Calculated properties

tetragonal (P42/nmc) HfO2 with Ni on 6.25% of the cation sites and compensating vacancies on 3.12% of the O sites, stress-free, one quasi-random Hf30Ni2O62 cell; HSE06 hybrid DFT (remark: not checked against measurements; the tetragonal cell is distorted, and is tetragonal only on average); theoretical E$_{gap}$ (counting any defect levels): 4.98 eV
h-BN-like Al$_{0.75}$Sc$_{0.25}$N with 16.7% Ga substitution on the cation sublattice, layers constrained to be planar, fully relaxed, single Al$_{28}$Sc$_{12}$Ga$_{8}$N$_{48}$ SQS; DFT (PBEsol) (remark: the same calculation in HSE06 missed its lab check); theoretical E$_{gap}$ (counting any defect levels): 1.92 eV
sphalerite-structure Al$_{0.75}$Sc$_{0.25}$N:(Ca,Zr) with 4.17 at.% Ca and 4.17 at.% Zr relative to all cations, fully relaxed, single Al$_{32}$Sc$_{12}$Zr$_{2}$Ca$_{2}$N$_{48}$ SQS; DFT-LDA (remark: the same calculation in HSE06 missed its lab check); theoretical E$_{gap}$ (counting any defect levels): 2.38 eV
rutile TiO$_{2}$–SnO$_{2}$ with (001) superlattice ordering, 5 and 1 cation planes in turn, stress-free, space group Cmcm; HSE06 on r²SCAN+rVV10 geometries (remark: not checked against measurements; the rutile cell can't hold a distortion that may lower it); theoretical E$_{gap}$: 3.52 eV